Simulation summary

Crystal	System	Method	Remark	E(adsorbed products) − E(separated reactants) [eV]	ΔE_rxn (separated reactants → separated products) [eV]
wurtzite CoO(0001) with 5.7 bridging OH per nm² (a model of cobalt's native oxide)	reaction O-H* + Hf(NMe2)4 → O-Hf(NMe2)3* + HNMe2 (Hf(NMe2)4 = tetrakis(dimethylamido)hafnium) at a full inhibitor layer of aniline (bound by aniline + OH* → C6H6N* + H2O; 3.6 per nm²), less one molecule per cell,, 1.40 nm² cell	rev-vdW-DF2//r2SCAN+rVV10	not checked against measurements; other bonds change too; the reference layer relaxed to a lower form; this method nearly closes the oxide's gap	-0.88	-0.99